Computed values

## Hf3Zr2TiC3N3 (space group P31m)
rev-vdW-DF2 results
remark: doubtful: it includes the strain energy of another functional's geometry
mixing energy relative to HfZrCN and HfTiCN in the P3m1 structure: 12.39 meV/atom